| crystal | space group | theory | compression modulus [GPa] |
|---|---|---|---|
| In2AuNi | C2/m | DFT (PBEsol) | 107 |
| CdZnO2 | P-4m2 | SevenNet-0 (machine-learned potential) | 113 |
| Mo3Se5Te | Cm | PET-OMAD-S+D3(BJ) (machine-learned potential) | 73 |
| SrCaZr2Nb4O16 | C2 | MACE-MPA-0 (machine-learned potential) | 133 |
| ordered Cs0.75Rb0.25Au | Im-3m | DFT-LDA | 21 |
| Cu2AgCo | P4/mmm | PET-OMat-S (machine-learned potential) | 132 |
| Cu2AgNi | I-4m2 | EAM (force field) | 112 |
| ZnHgCdMgTe4 | I-4 | DFT-LDA | 47 |